First-principles data

LaLuTiO5 (Pnma, #62) | r2SCAN | fully quasi-harmonic mean linear thermal expansivity at T = 300 K computed with r2SCAN 8.7 ppm/K | percentage of the positive CTE contribution offset by negative-Grüneisen modes at 300 K (r2SCAN) 1 %